According to r2SCAN+U, Zn10Ni3O16 in Pmn21 has an atomic volume of 10 Å³ per atom.
At the DFT-r2SCAN level, NaVMo₂Se₆ in P6₃/mcm shows an atomic volume of 23 Å³ per atom.
At the r2SCAN+rVV10 level, Pb₄AsSe₃ in Pm3̄m shows an atomic volume of 28 Å³ per atom.
According to DFT-r2SCAN, ZrCu6Ga6 in Immm has an atomic volume of 14 Å³ per atom.